First-principles data

A Ga atom (bonded to 5 O at 1.88 to 2.04 Å) in amorphous In-Ga-Zn oxide (In:Ga:Zn = 2:1:2) (defect-free, quenched sample 1) was studied in r2SCAN with semicore states (remark: such values missed their lab check; a learned potential made the glass), where its quadrupole coupling C_Q of ⁷¹Ga equals 15.0 MHz.
The reaction Cu(acac)2 → Cu(acac)* + acac* (dissociative adsorption) on clean Mo(110) (cell cross-section 1.12 nm² parallel to the surface) was studied in r2SCAN+rVV10, where its zero-point correction to the reaction energy (from the separated reactants to the product) equals -0.10 eV.
An ordered monolayer of the carboxylic acid C13H23F3O2 (R-COOH → RCOO* + H*, R = 12,12,12-trifluorododecyl, H* on a surface anion) on adsorbate-free α-Al2O3(0001) (3.83 molecules/nm², 3 per cell) was studied in r2SCAN+rVV10 on rev-vdW-DF2 geometries (remark: not checked against measurements; includes a rearrangement of the surface; a surface atom has sunk, which raises the work function, and another form may be as low), where its reaction energy per molecule (from the uncoated surface and the gas, negative if favourable) equals -3.46 eV.
Within r2SCAN+rVV10, the band of the symmetric Si-C stretch of CH3 bonded to Si (mixed with the rock of CH3 bonded to Si; motion of the slab's own bonds; one mode per cell) on amorphous SiO2 with 4.1 Si-CH3 per nm² (1.5 nm² cell) (remark: not checked against measurements; one small patch, and a learned potential made the glass; less sure, as it couples to atoms that were held) is found to have an infrared intensity (per cell, field normal to the surface) of 2.0 km/mol.
Within DFT (r2SCAN), a Ga atom (bonded to 4 O; 3.71 Å from the defect) at an O vacancy holding one H (charge +1; as H on metal; the missing O was bonded to 1 In and 2 Ga; nearest metals Ga at 1.8 Å, In at 2.2 Å, Ga at 2.3 Å, Ga at 3.4 Å and Ga at 3.7 Å) in indium gallium oxide (amorphous, 1 In per 5 Ga) (remark: not checked against measurements; a learned potential made the glass; without the cell's charged background, about 0.2 eV higher per unit of positive charge; with the core hole its sign may differ) is found to have an initial-state Ga 1s binding-energy shift (relative to its element's mean in the defect-free film) of 0.43 eV and an initial-state Ga 1s binding-energy shift (relative to the same atom without the defect) of 0.21 eV.
Within DLPNO-CCSD(T)/CBS//B3LYP-D4 plus ωB97M-V/SMD solvation, the aqueous cleavage of the Si-H bond of Si(SiH3)(PH2)(OH)-H (a cluster model of silicon with phosphorus) by HF (explicit solvation by 3 further H2O, 1 mol dm⁻³ etchant, by an associative mechanism) (remark: this method missed its lab check) is found to have a Gibbs energy of the reactant complex relative to the separated reactants (25 °C) of 26.6 kJ/mol, a Gibbs energy of the intermediate relative to the separated reactants (adduct, 25 °C) of 62.3 kJ/mol, a Gibbs energy of the second transition state relative to the separated reactants (Si-H breaks and H transfer, 25 °C) of 75.0 kJ/mol and a Gibbs energy of the product complex relative to the separated reactants (25 °C) of -77.7 kJ/mol.
Within r2SCAN molecular dynamics, the recoil ejection of GeH2 from the surface of Si0.5Ge0.5(100)-(2×1):H surface (initially one H per dimer atom) with HCl added at a coverage of 0.8 nm⁻² (kick along the outward normal to the group GeH2 as a whole, which has 1 Ge-Si and 1 Ge-Ge bonds to the surface and whose Ge lies 1.76 Å below the highest atom, 1.22 nm² cell at 0 K, one trajectory after a recoil of 5.417 eV) is found to have a largest displacement in the slab (as the GeH2 comes clear) of 0.55 Å.
An O atom (bonded to 2 In and 1 Ga at 1.83 to 2.11 Å) (the higher in coupling of 2 such) in indium gallium oxide (amorphous, 3 In per 1 Ga) (melt-quench model no. 2, without defects) was studied in HSE06 on r2SCAN geometries (remark: such values missed their lab check; a learned potential made the glass), where its quadrupole coupling C_Q of ¹⁷O equals 6.02 MHz.